Calculations on ZrSn₃C₄ [P4̄3m, no. 215] (+1.5% [001] uniaxial strain) with HSE06@PBE yield a theoretical smallest direct gap of 2.996 eV. Calculations on BaIn4Ge3 [P4/mmm] with GGA-PBE yield a density of 6.071 g/cm³, a mean distance to the nearest neighbour of 2.969 Å, a lattice constant a of 4.708 Å, a lattice constant c of 10.05 Å and a mean distance from the Ge site to its first shell of neighbours of 2.925 Å. Calculations on CuSbF4 [Cmmm] (at 12 GPa) with GGA-PBEsol yield a lattice constant a of 6.300 Å, a lattice constant b of 6.580 Å, a lattice constant c of 3.732 Å, a density of 5.609 g/cm³ and a mean distance to the nearest neighbour of 2.003 Å. With r²SCAN, we obtain for cubic double perovskite MgSr₂TeO₆ (remark: doubtful) a hole mass (harmonic mean over directions) of 1.131 m_e. Calculations on Fe₂OF₃ [Cmcm, no. 63] ((001) in-plane biaxial strain of +1%) with PET-OMat-S (machine-learned potential) (remark: not the ground state) yield a volume of 12 Å³ per atom. With PET-OMAD-S (machine-learned potential), we obtain for HfV₃Si₄ [Pm, no. 6] a volume of 14 Å³ per atom. Calculations on ScGa2AlO6 [R3] with SevenNet-0 (machine-learned potential) yield a volume of 10 Å³ per atom. Calculations on GaAlNAs [Pmm2] (on the lattice of GaAlNP) with GGA-PBE yield a density of states within about 0.2 eV of the Fermi level of 0.149 states/eV per atom. With AM05, we obtain for L12 Cu3Ag [Pm-3m] (-2% biaxial strain in the (001) plane) (remark: doubtful) a mean Fermi velocity of 8.556 10⁵ m/s. With r²SCAN, we obtain for InAlO₃ [Pm3̄m, no. 221] (9 GPa) a density of states within about 0.2 eV of the Fermi level of 0.161 states/eV per atom. With GGA-PBEsol, we obtain for HfTi₃Si₄ [Pm, no. 6] (-3% [100] uniaxial strain) a density of states within about 0.2 eV of the Fermi level of 0.273 states/eV per atom, an energy relative to the unstrained cell of 12.80 meV/atom and a uniaxial stress, positive in tension of -8.975 GPa. With GFN1-xTB (tight binding), we obtain for GeSi3 [Pmn21] a lowest optical phonon at the zone centre (negative if imaginary) of 82.15 cm⁻¹.